First-principles data

Within PBEsol+SOC, MnFePt2 in I-4m2 is found to have a magnetic moment of 0.13 Bohr magnetons per atom.
BaMnGe in P4/nmm (under an applied pressure of 3 GPa) was studied in DFT (PBEsol), where its magnetic moment equals 0.79 Bohr magnetons per atom.
Within HSE06 hybrid DFT, Co7Ge in Fm-3m is found to have a magnetic moment of 1.48 Bohr magnetons per atom.
VTe2 in P-3m1 was studied in rVV10+SOC, where its magnetic moment equals 0.40 Bohr magnetons per atom.
LuOsH6 in R-3m was studied in HISS, where its magnetic moment equals 0.12 Bohr magnetons per atom.
Fe2CoZn in P4mm was studied in DFT-LDA, where its magnetic moment equals 1.57 Bohr magnetons per atom.
Within PBEsol+SOC, FeCo2GaC in P4/mmm is found to have a magnetic moment of 0.21 Bohr magnetons per atom.
Within PBEsol+SOC, Fe2Co3Ge in P-3m1 is found to have a magnetic moment of 1.67 Bohr magnetons per atom.
Co2Pd3Pt3 in Fmmm was studied in DFT (PBEsol), where its magnetic moment equals 0.75 Bohr magnetons per atom.
Within r2SCAN+rVV10, MnFe2Co3 in P4/mmm ((110) in-plane biaxial strain of +1.2%) is found to have a magnetic moment of 2.34 Bohr magnetons per atom.
Rh3NiGa2 in P-3m1 was studied in MN15-L, where its magnetic moment equals 0.29 Bohr magnetons per atom.
Within DFT-LDA, Fe5As in Cmmm is found to have a magnetic moment of 1.56 Bohr magnetons per atom.